First-principles data

## tetragonal NaTaSO2 [P4/mmm, #123]
PBE results
remark: doubtful: it includes the strain energy of another functional's geometry
heat of formation: -2.04 eV per atom

## trigonal Ge2SbPTe5 [P3m1, #156]
PET-MAD-S 1.6 (machine-learned potential) results
remark: doubtful: it includes the strain energy of another functional's geometry
heat of formation: 0.02 eV per atom

## In2Ga3AuBi6 [P3m1]
PET-OMAD-S (machine-learned potential) results
heat of formation: 0.12 eV per atom

## rhombohedral Sr2Mn14In3 [R-3, #148]
PBE results
heat of formation: 0.34 eV per atom